First-principles data

When MoVC [I-42d] is calculated with LDA, the formation energy is -0.28 eV/atom.
We ran LAK on TiPtNi2 [P4/mmm] and found that its formation energy is -0.61 eV/atom.
When ZnIn2SnN4 [I-4] is calculated with LDA (remark: doubtful: it includes the strain energy of another functional's geometry), the formation energy is -0.19 eV/atom.
When BaSr2Ca2O5 [C2/m] is calculated with WC (remark: doubtful: it includes the strain energy of another functional's geometry), the formation energy is -2.79 eV/atom.